Computed values

We ran r2SCAN+rVV10 on C8H4Cu3N7 (C2/c) and found that its pressure coefficient of the band gap dE_g/dP is -22.0 meV/GPa, its computed dE_g/d ln V is 0.85 eV, its computed rate of change of the minimum vertical gap with the natural logarithm of volume is 0.82 eV and its incompressibility K is 38.6 GPa.